ordered Ba₀.₅Sr₀.₅HfO₃ [#225] was studied in MACE-MPA-0 (machine-learned potential), where its shear modulus (Hill average) equals 98.65 GPa, its Young's modulus (Hill average) equals 246.1 GPa, its elastic constant C11 equals 316.9 GPa, its elastic constant C12 equals 84.75 GPa, its elastic constant C44 equals 88.49 GPa and its highest zone-centre vibration of the computed cell equals 794.1 cm⁻¹.